- AgC4N3 (space group P-1, No. 2): r2SCAN+D4 density 2.76 g/cm³
- Th2FeSi3 (space group P6/mmm, No. 191): DFT (r2SCAN) formation energy -0.7 eV/atom
- Rh2BH (space group P63/mmc): DFT (r2SCAN) energy above competing phases 39 meV/atom, states at Fermi level 0.60 per eV per atom
- NiCoF4 (space group Cmmm): harmonic phonons (r2SCAN+U, with PBEsol+U's Born charges) lowest optical phonon at Γ (negative if imaginary) by r2SCAN+U 58 cm⁻¹, highest phonon at Γ without the LO shift by r2SCAN+U 525 cm⁻¹, lowest phonon among the waves that double the cell (negative if imaginary) by r2SCAN+U 70 cm⁻¹, most imaginary phonon (negative, or 0 if there is none) by r2SCAN+U 0 cm⁻¹, top of the phonon spectrum by r2SCAN+U 539 cm⁻¹, mean phonon frequency by r2SCAN+U 280 cm⁻¹
- KAlTiO4 (space group Pnn2, No. 34): DFT (r2SCAN) volume 16 Å³/atom
- λ-Ta2O5: DFT (r2SCAN) density 8.51 g/cm³, energy above competing phases 22 meV/atom, cohesive energy 7.37 eV/atom; vs experiment: Ta2O5 (phase not stated): density 8.2 g/cm³ (given as specific gravity), cohesive energy 7.16 eV per atom (atomization enthalpy at 298 K, from measured heats, thermochemical cycle)
- ScTe (space group P6_3/mmc, No. 194): DFT (r2SCAN) width of the clear window above the lowest plasmon 0.00 eV, width of the hyperbolic range of photon energy 0.00 eV, chroma C* 20, lightness L* 54, redness a* 20, yellowness b* 2
- CaCoC (space group P4_2/mmc, No. 131): DFT (r2SCAN) net magnetic moment 0.0 μB/atom
- La2ScMg (space group Fm-3m, No. 225): PBEsol with the coupling to phonons Sommerfeld coefficient γ 18.85 mJ/(mol K²)
- ZrNbP (space group P-62m, No. 189): DFT (r2SCAN) density 6.99 g/cm³, energy above competing phases 132 meV/atom, cohesive energy 6.23 eV/atom, states at Fermi level 0.96 per eV per atom
- BiGeAsO6 (space group P312, No. 149): a calculation of effective masses (r2SCAN on HSE06's structure, without spin-orbit coupling) mean hole mass in r2SCAN 0.61 mₑ, density-of-states mass of the electrons 0.44 mₑ, electron mass in the lightest direction 0.39 mₑ, electron mass in the heaviest direction 0.62 mₑ, electrons' distance to the next band at their edge 1.27 eV, density-of-states mass of the holes 0.97 mₑ
- chernovite (YAsO4): DFT (r2SCAN) density 4.81 g/cm³, energy above competing phases -188 meV/atom; vs experiment: density 4.866 g/cm³ (chernovite, single crystal, calculated from X-ray cell)
- CdCl2-type CdBr2 (space group R-3m): r2SCAN+D4 lowest optical vibration at Γ 79 cm⁻¹, highest vibration at Γ, with the longitudinal shift 181 cm⁻¹, least principal static permittivity 4.14
- Cs2Mg4In2P3 (space group I4/mmm, No. 139): DFT-LDA density 3.70 g/cm³, states at Fermi level 0.26 per eV per atom
- ordered Rb0.5Li0.5CdBi (space group P-3m1, No. 164): DFT (PBEsol) formation energy -0.3 eV/atom
- Ti2NH2 (space group P-3m1): PBEsol with the coupling to phonons Sommerfeld coefficient γ 6.04 mJ/(mol K²)